Simulation summary

the product complex of the gas-phase ligand exchange Mo(CH3)2Cl2 + Al(CH3)3 → Mo(CH3)3Cl + Al(CH3)2Cl, triplet by ωB97X-D3(BJ) → S − ΣS(free reactants) at 298 K, 1 bar -174.3 J/(mol K), additional inter-reactant Cl–Al bond distance 2.35 Å, Mayer bond order of the extra chlorine–aluminum bond connecting the two reactant fragments 0.50, sum of Hirshfeld atomic charges Σq over the fragment from reactant 1 0.07 e, net spin population (α − β) on the first reactant moiety 1.94